Ti₉MnGe₇ [P3], closely spaced impurity pair by DFT (r2SCAN) => density of states within about 0.4 eV of the Fermi level 0.611 states/eV per atom, spin polarisation near the Fermi level -0.60 %, net spin moment of the cell 4.51 μB, largest spin moment on one atom 3.602 μB, interaction energy of the pair (negative for attraction) 0.078 eV